Computed values

Sn$_8$AuLa$_2$ (space group P4/mmm, No. 123)
functional: r2SCAN
distance between the nearest gold and tin atoms: 2.93 angstrom
distance between the nearest lanthanum and tin atoms: 3.33 angstrom

YMg2Ag2Sn2 (space group R-3m)
functional: r2SCAN
CIE 1976 lightness: 77
a* (CIELAB colour): 2
b* (CIELAB color): -2
chroma in the CIE L*a*b* colour space: 3

Al$_3$IrTi$_2$ (space group P6$_3$/mmc, No. 194)
functional: r2SCAN
imaginary part of the dielectric constant due to interband transitions at 0.5 eV: 50
imaginary part of the dielectric constant due to interband transitions at 0.75 eV: 43
imaginary part of the dielectric constant due to interband transitions at 1 eV: 40
imaginary part of the dielectric constant due to interband transitions at 1.25 eV: 31
imaginary part of the dielectric constant due to interband transitions at 1.5 eV: 24
imaginary part of the dielectric constant due to interband transitions at 2 eV: 24

PbKCsO$_3$ (space group Cmcm, No. 63)
functional: r2SCAN
formation energy per atom: -1.37 eV per atom